Calculated properties

Calculations on AlB3NP3 (space group Pm) with DFT-r2SCAN yield a density of 2.895 g/cc, a mean nearest-neighbor separation of 1.845 Å, a cell length a of 5.371 Å, a b-axis lattice constant of 3.172 Å, a c lattice constant of 5.599 Å and a conventional-cell β of 90.56 degrees.